DD-r2SCANH predicts that In2Si2O7 (Fd-3m) (+5.4% shear strain between [001] and [110]) has a computed band gap Eg of 4.89 eV.
mBEEF predicts that Bi2Te3 (P-3m1) has a computed band gap Eg of 0.81 eV. In experiments on Bi2Te3 (R-3m), the band gap is 0.14 eV (300 K, optical absorption).